Simulation summary

The reaction O-Si(SiCl3)Cl2* + H2O2 → O-Si(SiCl3)Cl(OOH)* + HCl (co-reactant's ligand exchange; following O-H* + Si2Cl6 → O-Si(SiCl3)Cl2* + HCl; the grafted Si is bonded to one O of the surface; SiCl3 = trichlorosilyl) on hydroxylated α-cristobalite SiO2(101) (single silanols, 4.9 OH/nm²) (1.63 nm² cell) was studied in HSE06-D3(BJ)//r2SCAN+rVV10 with a CCSD(T) cluster correction (remark: not checked against measurements), where its adsorption energy before reaction (negative if bound) equals -0.61 eV, its reaction energy (from the separated reactants to the separated products) equals -0.10 eV, its reaction energy (from the separated reactants to the adsorbed products, before desorption) equals -0.43 eV and its desorption energy of the gaseous product equals 0.32 eV.